Calculated properties

MgCrAs2 (magnesium chromium arsenide) (I-42d, tetragonal) by DFT (PBE) -> atomic volume 24.4 A^3/atom
CsNiCrF6 (cesium nickel chromium fluoride) (Imma, orthorhombic) by r2SCAN meta-GGA -> formation energy per atom -2.88 eV/atom
CrFe5C2 (chromium iron carbide) (P21/m, monoclinic) by DFT (PBE) -> net spin moment 0.90 μ_B/atom
Ho2Pd2SbTe (P-4m2) by r2SCAN meta-GGA -> formation energy per atom -1.14 eV/atom
Ta2O4TeI (Cm, monoclinic) by r2SCAN meta-GGA -> D_calc 6.87 g/cm^3, energy relative to the most stable decomposition products 105 meV/atom, E_coh 6.01 eV/atom, total density of states (TDOS) at EF 0.21 per eV per atom
KBiThS4 (potassium bismuth thorium sulfide) (Pmc21, orthorhombic) by r2SCAN+rVV10 -> atomic volume 27.3 A^3/atom
Ti3Ni4Sb4 (titanium nickel antimonide) (I-42m, tetragonal) by HSE06 hybrid DFT -> computed direct gap Eg^dir 1.21 eV
mcbirneyite (copper(II) orthovanadate) by r2SCAN meta-GGA -> formation energy per atom -1.71 eV/atom
Ba3V2O7 (barium vanadium oxide) (I4/mmm, tetragonal) by r2SCAN+U+rVV10 -> largest local moment 0.76 μB, magnetisation μ0M 0.00 T, magnetic energy difference ΔE = E_other − EFM (lowest-energy other order) -53 meV per magnetic atom
LiLa(CO3)2 (C2/c) by r2SCAN+rVV10 -> D_calc 3.95 g/cm^3, energy relative to the most stable decomposition products -37 meV/atom, E_coh 6.22 eV/atom
VMnCo2 (Fm-3m) by DFT (PBE) -> D_calc 7.82 g/cm^3, energy relative to the most stable decomposition products 64 meV/atom, E_coh 4.94 eV/atom, total density of states (TDOS) at EF 0.95 per eV per atom
RbNiMoF6 (rubidium nickel molybdenum fluoride) (F-43m, cubic) by r2SCAN meta-GGA -> largest local moment 1.75 μB, magnetisation μ0M 0.43 T, magnetic energy difference ΔE = E_other − EFM (lowest-energy other order) 11 meV per magnetic atom
YbNi2H6 (ytterbium nickel hydride) (C2/m, monoclinic) by r2SCAN meta-GGA -> D_calc 7.22 g/cm^3, E_coh 3.14 eV/atom, total density of states (TDOS) at EF 0.536 per eV per atom
K2Cu3RhO6 (potassium copper rhodium oxide) (R-3m, rhombohedral) by r2SCAN meta-GGA (remark: the magnetic order is undecided) -> net spin moment 0.23 μ_B/atom
V2CAs2 (R-3m, rhombohedral) by r2SCAN+rVV10 -> atomic volume 14.8 A^3/atom
MgPt3B (P-62m) by r2SCAN meta-GGA -> formation energy per atom -0.59 eV/atom